{"compound": "La₄InGe₂", "space_group": "I4̄2d, tetragonal", "method": "DFT (r2SCAN)", "absorptive part of the interband relative permittivity at 0.5 eV": 49, "absorptive part of the interband relative permittivity at 0.75 eV": 35, "absorptive part of the interband relative permittivity at 1 eV": 29, "absorptive part of the interband relative permittivity at 1.25 eV": 23, "absorptive part of the interband relative permittivity at 1.5 eV": 18, "absorptive part of the interband relative permittivity at 2 eV": 17}
{"compound": "La₂Co₃", "space_group": "Cmce, orthorhombic", "method": "DFT (r2SCAN)", "absorptive part of the interband relative permittivity at 0.5 eV": 51, "absorptive part of the interband relative permittivity at 0.75 eV": 42, "absorptive part of the interband relative permittivity at 1 eV": 35, "absorptive part of the interband relative permittivity at 1.25 eV": 30, "absorptive part of the interband relative permittivity at 1.5 eV": 29, "absorptive part of the interband relative permittivity at 2 eV": 28}
{"compound": "Mg₈Rh₂Pt", "space_group": "C2/m, monoclinic", "method": "DFT (r2SCAN)", "absorptive part of the interband relative permittivity at 0.5 eV": 61, "absorptive part of the interband relative permittivity at 0.75 eV": 50, "absorptive part of the interband relative permittivity at 1 eV": 37, "absorptive part of the interband relative permittivity at 1.25 eV": 26, "absorptive part of the interband relative permittivity at 1.5 eV": 18, "absorptive part of the interband relative permittivity at 2 eV": 14}
{"compound": "Mg₄Pt₅Sn₆", "space_group": "R3m, rhombohedral", "method": "DFT (r2SCAN)", "absorptive part of the interband relative permittivity at 0.5 eV": 82, "absorptive part of the interband relative permittivity at 0.75 eV": 48, "absorptive part of the interband relative permittivity at 1 eV": 25, "absorptive part of the interband relative permittivity at 1.25 eV": 15, "absorptive part of the interband relative permittivity at 1.5 eV": 10, "absorptive part of the interband relative permittivity at 2 eV": 6.3}
{"compound": "Sc₃AuZn₂", "space_group": "P4/mmm, tetragonal", "method": "DFT (r2SCAN)", "absorptive part of the interband relative permittivity at 3 eV": 10, "absorptive part of the interband relative permittivity at 5 eV": 7.7}
{"compound": "Sc₂SbSe", "space_group": "Pnma, orthorhombic", "method": "DFT (r2SCAN)", "absorptive part of the interband relative permittivity at 0.5 eV": 29, "absorptive part of the interband relative permittivity at 0.75 eV": 20, "absorptive part of the interband relative permittivity at 1 eV": 15, "absorptive part of the interband relative permittivity at 1.25 eV": 11, "absorptive part of the interband relative permittivity at 1.5 eV": 8.9, "absorptive part of the interband relative permittivity at 2 eV": 7.9}
{"compound": "Ca₂Pd₄Sn₃Sb", "space_group": "P4̄m2, tetragonal", "method": "DFT (r2SCAN)", "absorptive part of the interband relative permittivity at 0.5 eV": 53, "absorptive part of the interband relative permittivity at 0.75 eV": 49, "absorptive part of the interband relative permittivity at 1 eV": 48, "absorptive part of the interband relative permittivity at 1.25 eV": 25, "absorptive part of the interband relative permittivity at 1.5 eV": 16, "absorptive part of the interband relative permittivity at 2 eV": 9.0}
{"compound": "BaRhPdSn₂", "space_group": "P4/nmm, tetragonal", "method": "DFT (r2SCAN)", "absorptive part of the interband relative permittivity at 3 eV": 5.6, "absorptive part of the interband relative permittivity at 5 eV": 6.5}
{"compound": "Ag₂As₃Se₆", "space_group": "C2/m, monoclinic", "method": "DFT (r2SCAN)", "absorptive part of the interband relative permittivity at 0.5 eV": 13, "absorptive part of the interband relative permittivity at 0.75 eV": 6.6, "absorptive part of the interband relative permittivity at 1 eV": 7.6, "absorptive part of the interband relative permittivity at 1.25 eV": 8.9, "absorptive part of the interband relative permittivity at 1.5 eV": 8.8, "absorptive part of the interband relative permittivity at 2 eV": 19}
{"compound": "MgIrCuGa", "space_group": "F-43m", "method": "DFT (r2SCAN)", "absorptive part of the interband relative permittivity at 0.5 eV": 40, "absorptive part of the interband relative permittivity at 0.75 eV": 50, "absorptive part of the interband relative permittivity at 1 eV": 28, "absorptive part of the interband relative permittivity at 1.25 eV": 15, "absorptive part of the interband relative permittivity at 1.5 eV": 7.5, "absorptive part of the interband relative permittivity at 2 eV": 7.9}
{"compound": "Ta₂Rh₆B", "space_group": "Fm3̄m, cubic", "method": "DFT (r2SCAN)", "absorptive part of the interband relative permittivity at 3 eV": 41, "absorptive part of the interband relative permittivity at 5 eV": 9.2}
{"compound": "Ba2PtAg3Sn4", "space_group": "P-4m2", "method": "DFT (r2SCAN)", "absorptive part of the interband relative permittivity at 0.5 eV": 50, "absorptive part of the interband relative permittivity at 0.75 eV": 31, "absorptive part of the interband relative permittivity at 1 eV": 35, "absorptive part of the interband relative permittivity at 1.25 eV": 18, "absorptive part of the interband relative permittivity at 1.5 eV": 15, "absorptive part of the interband relative permittivity at 2 eV": 9.7}
{"compound": "Ca₃PtIn₃Ge₂", "space_group": "P6̄2m, hexagonal", "method": "DFT (r2SCAN)", "absorptive part of the interband relative permittivity at 0.5 eV": 4.7, "absorptive part of the interband relative permittivity at 0.75 eV": 11, "absorptive part of the interband relative permittivity at 1 eV": 17, "absorptive part of the interband relative permittivity at 1.25 eV": 24, "absorptive part of the interband relative permittivity at 1.5 eV": 29, "absorptive part of the interband relative permittivity at 2 eV": 24}
{"compound": "WAlGe", "space_group": "F222, orthorhombic", "method": "DFT (r2SCAN)", "absorptive part of the interband relative permittivity at 3 eV": 15, "absorptive part of the interband relative permittivity at 5 eV": 19}
{"compound": "Y₄AgS₂", "space_group": "Cmcm, orthorhombic", "method": "DFT (r2SCAN)", "absorptive part of the interband relative permittivity at 3 eV": 6.6, "absorptive part of the interband relative permittivity at 5 eV": 5.8}
{"compound": "SnGeP2", "space_group": "Ima2", "method": "DFT (r2SCAN)", "absorptive part of the interband relative permittivity at 0.5 eV": 33, "absorptive part of the interband relative permittivity at 0.75 eV": 10, "absorptive part of the interband relative permittivity at 1 eV": 6.4, "absorptive part of the interband relative permittivity at 1.25 eV": 5.1, "absorptive part of the interband relative permittivity at 1.5 eV": 6.7, "absorptive part of the interband relative permittivity at 2 eV": 16}
{"compound": "V₆NiRu", "space_group": "Pm3̄, cubic", "method": "DFT (r2SCAN)", "absorptive part of the interband relative permittivity at 0.5 eV": 112, "absorptive part of the interband relative permittivity at 0.75 eV": 67, "absorptive part of the interband relative permittivity at 1 eV": 71, "absorptive part of the interband relative permittivity at 1.25 eV": 72, "absorptive part of the interband relative permittivity at 1.5 eV": 56, "absorptive part of the interband relative permittivity at 2 eV": 34}
{"compound": "Y₂Ir₃Si₄", "space_group": "Cmce, orthorhombic", "method": "DFT (r2SCAN)", "absorptive part of the interband relative permittivity at 0.5 eV": 47, "absorptive part of the interband relative permittivity at 0.75 eV": 39, "absorptive part of the interband relative permittivity at 1 eV": 29, "absorptive part of the interband relative permittivity at 1.25 eV": 25, "absorptive part of the interband relative permittivity at 1.5 eV": 18, "absorptive part of the interband relative permittivity at 2 eV": 12}
{"compound": "SrAu₄", "space_group": "I4/mmm, tetragonal", "method": "DFT (r2SCAN)", "absorptive part of the interband relative permittivity at 0.5 eV": 29, "absorptive part of the interband relative permittivity at 0.75 eV": 31, "absorptive part of the interband relative permittivity at 1 eV": 30, "absorptive part of the interband relative permittivity at 1.25 eV": 29, "absorptive part of the interband relative permittivity at 1.5 eV": 16, "absorptive part of the interband relative permittivity at 2 eV": 17}
{"compound": "CaCu4Al2", "space_group": "I4/mmm", "method": "DFT (r2SCAN)", "absorptive part of the interband relative permittivity at 0.5 eV": 76, "absorptive part of the interband relative permittivity at 0.75 eV": 63, "absorptive part of the interband relative permittivity at 1 eV": 30, "absorptive part of the interband relative permittivity at 1.25 eV": 18, "absorptive part of the interband relative permittivity at 1.5 eV": 24, "absorptive part of the interband relative permittivity at 2 eV": 13}
{"compound": "HfPdAu", "space_group": "I4mm, tetragonal", "method": "DFT (r2SCAN)", "absorptive part of the interband relative permittivity at 3 eV": 15, "absorptive part of the interband relative permittivity at 5 eV": 16}
{"compound": "La₂Cu₄Al₅", "space_group": "Fmmm, orthorhombic", "method": "DFT (r2SCAN)", "absorptive part of the interband relative permittivity at 3 eV": 14, "absorptive part of the interband relative permittivity at 5 eV": 8.3}
{"compound": "Ca₂Ag₂Si", "space_group": "Immm, orthorhombic", "method": "DFT (r2SCAN)", "absorptive part of the interband relative permittivity at 3 eV": 7.1, "absorptive part of the interband relative permittivity at 5 eV": 5.0}
{"compound": "Cu₄Au₃Al₂", "space_group": "P1̄, triclinic", "method": "DFT (r2SCAN)", "absorptive part of the interband relative permittivity at 3 eV": 10, "absorptive part of the interband relative permittivity at 5 eV": 5.6}